Q: What does r2SCAN, for the best-conducting or the mean polarisation give for Tb2PS (#166)?
A: The photon energy at which the interband ε2 reaches 1 for the best-conducting or the mean polarization is 0.56 eV and the lowest plasmon energy for the most conductive or the average polarisation is 1.85 eV.

Task: estimate the DFT-HSE06 result for YMo2SbO9 (#15).
Answer: calculated Eg^dir 4.27 eV

Task: estimate the DFT-HSE06 result for half-Heusler FeTiTe.
Answer: calculated Eg^dir 2.64 eV

Q: What does r2SCAN+U give for Y3Cu8MgO16 (#1)?
A: The incompressibility is 159 GPa.

Task: estimate the r2SCAN+U result for NaLiAg6Ni2Pd2O12 (R3).
Answer: incompressibility 138 GPa

Q: What does r2SCANh give for ordered CaMg1.5Zn0.5P2 (#164)?
A: The calculated energy band gap is 1.87 eV.

Task: estimate the DFT-r2SCAN result for LiCaFeAs2 (#66).
Answer: E_f -0.76 eV per atom

Q: What does r2SCAN+rVV10 give for fcc Nd (Fm-3m)?
A: The E_f is 0.01 eV per atom.